Computed values

CdAl$_{2}$Ir$_{21}$ in Immm / DFT-r2SCAN / volume 14.3 Å³ per atom
FeMnBaP$_{2}$ in I$\bar{4}$m2, P-site S, 1 in 10 / DFT-PBEsol / density of states within about 0.4 eV of the Fermi level 0.878 states/eV per atom / spin polarisation near the Fermi level -18.85 % / largest spin moment on one atom 0.679 μB